Calculated properties

Compound & Case & Method & Remark & Mean S-Al ICOHP (added S bonded to 3 Al) [eV] & Mean S-Al bond order ICOBI (added S bonded to 3 Al) \\
\hline
initially bare Al(111), after adsorbing 14.5 S per nm² & 0.83 nm² cell & r2SCAN+rVV10 & a rebuilt layer, which a real surface needn't reach; from a provisional projection & -4.87 & 0.70 \\